{"formula": "aqueous [Co(NH3)3(H2O)3]²⁺", "case": "octahedral, quartet", "xc": "B3LYP-D4/C-PCM with no outer waters", "shortest bond length from Co to ammonia [Å]": 2.138, "longest bond length from Co to ammonia [Å]": 2.152, "shortest cobalt–water bond length [Å]": 2.178, "Co–H2O bond length (max) [Å]": 2.198}